Computed values

## sapphire (Al<sub>2</sub>O<sub>3</sub>), Hf<sub>Al</sub>–V<sub>O</sub> complex, charge -1, spin 1, about C1 symmetry, nucleus: O with 4 Al at 1.82 to 1.97 Å, 3.15 Å from the atom with the most spin
HSE results
remark: the ground state is unsure
isotropic hyperfine parameter a for ¹⁷O: -25.4 MHz
anisotropic ¹⁷O hyperfine coupling constant b (A∥ = a + 2b): -3.04 MHz
electric quadrupole interaction constant eQV_zz/h of O-17: 2.20 MHz
electric field gradient asymmetry parameter: 0.53
Voronoi spin population of the atom: 0.052 electrons
s contribution to the site's PAW-sphere spin magnetisation: 0.005 electrons

## monoclinic HfO<sub>2</sub> in P2<sub>1</sub>/c, S<sub>O</sub>–W<sub>Hf</sub> complex, charge -1, spin 3/2, on the O site with 3 Hf at a mean 2.08 Å, about C1 symmetry, nucleus: O with 3 Hf at 2.04 to 2.11 Å, 3.0 Å from the atom with the most spin
DD-PBE0 on HSE06 geometries results
isotropic hyperfine parameter a for ¹⁷O: -7.00 MHz
anisotropic ¹⁷O hyperfine coupling constant b (A∥ = a + 2b): -1.30 MHz
electric quadrupole interaction constant eQV_zz/h of O-17: 2.56 MHz
Voronoi spin population of the atom: 0.040 electrons

## monoclinic ZrO<sub>2</sub>, Rh<sub>Zr</sub>, charge +1, spin 1, about C1 symmetry, nucleus: O with 1 Rh at 2.03 Å and 3 Zr at 2.19 to 2.32 Å, 2.03 Å from the atom with the most spin
DD-PBE0 on HSE06 geometries results
isotropic hyperfine parameter a for ¹⁷O: 0.02 MHz
anisotropic ¹⁷O hyperfine coupling constant b (A∥ = a + 2b): 2.79 MHz
electric quadrupole interaction constant eQV_zz/h of O-17: -4.21 MHz
Voronoi spin population of the atom: 0.046 electrons

## HfZrO<sub>4</sub> in Pc, N<sub>O</sub>–W<sub>Hf</sub> complex, polar orthorhombic phase, Hf and Zr in alternate (001) planes, charge 0, spin 1/2, on the O site with 2 Hf and 1 Zr at a mean 2.11 Å, about C1 symmetry, nucleus: O with 1 W at 1.99 Å and 2 Zr at 2.06 to 2.20 Å, 1.99 Å from the atom with the most spin
r2SCAN on HSE06 geometries results
remark: in a test radical the isotropic part was over 25% off the all-electron value
isotropic hyperfine parameter a for ¹⁷O: -4.53 MHz
anisotropic ¹⁷O hyperfine coupling constant b (A∥ = a + 2b): -5.86 MHz

## beta-Ga2O3 in C2/m, Mg on Ga's site next to Mg on Ga's site, charge 0, spin 1, on the Ga site with 4 O at a mean 1.84 Å and the Ga site with 6 O at a mean 2.00 Å, about C1 symmetry, nucleus: O with 2 Ga at 1.90 to 2.05 Å and 1 Mg at 1.99 Å, 3.17 Å from the atom with the most spin
r2SCAN on HSE06 geometries results
remark: in a test radical the isotropic part was over 25% off the all-electron value
isotropic hyperfine parameter a for ¹⁷O: -46.8 MHz
anisotropic ¹⁷O hyperfine coupling constant b (A∥ = a + 2b): -48.5 MHz

## zircon-type HfSiO<sub>4</sub>, Al<sub>Si</sub>–Ti<sub>Hf</sub> complex, charge +1, spin 1, about C1 symmetry, nucleus: O with 1 Si at 1.62 Å and 2 Hf at 2.11 to 2.35 Å, 2.71 Å from the atom with the most spin
r2SCAN on HSE06 geometries results
remark: in a test radical the isotropic part was over 25% off the all-electron value
isotropic hyperfine parameter a for ¹⁷O: -4.37 MHz
anisotropic ¹⁷O hyperfine coupling constant b (A∥ = a + 2b): -4.84 MHz